{"compound": "In2Ga2P3Sb", "space_group": "Cmm2, no. 35", "method": "r2SCAN", "ΔE_f [eV atom⁻¹]": -0.32}
{"compound": "ReNiB2", "space_group": "Amm2, no. 38", "method": "HSE06", "ΔE_f [eV atom⁻¹]": -0.23}
{"compound": "Ti2HfZn", "space_group": "I4/mmm, no. 139", "method": "rev-vdW-DF2", "remark": "doubtful: it includes the strain energy of another functional's geometry", "ΔE_f [eV atom⁻¹]": -0.08}
{"compound": "Hf4InGa", "space_group": "C2/m", "method": "RPA@r²SCAN", "remark": "doubtful: it includes the strain energy of another functional's geometry", "ΔE_f [eV atom⁻¹]": -0.24}
{"compound": "BaTiP2O8", "space_group": "P-3m1", "method": "r2SCAN", "ΔE_f [eV atom⁻¹]": -2.95}
{"compound": "Sc2InGaN4", "space_group": "R-3m, no. 166", "method": "MS1", "ΔE_f [eV atom⁻¹]": -0.88}
{"compound": "Cd2HgZnSe4", "space_group": "P3m1, no. 156", "method": "PBEsol", "ΔE_f [eV atom⁻¹]": -0.48}
{"compound": "MgZrPdCu", "space_group": "F-43m, no. 216", "method": "MS2", "ΔE_f [eV atom⁻¹]": -0.41}